Simulation summary

Formula	Case	Theory	Remark	Core-level Zr 3d5/2 binding energy (from the vacuum level of the adsorbate-free surface, calibrated to one measured line) [eV]
hydroxylated m-ZrO2(001) at a bridging OH coverage of 7.5 nm⁻²	Zr atom (in C9H24N3Zr; bonded to 3 N, and to 3 O of the surface) of the adsorbed product of the step O-H* + Zr(NEtMe)4 → O-Zr(NEtMe)3* + HNEtMe, adsorbed at an areal density of 0.93/nm²	r2SCAN ΔSCF on r2SCAN+rVV10 geometries	its lab check passed, but had no case like this; its calibration, in a metal, may not carry over; the product may have lower forms; less sure for a transition metal in a compound	185.68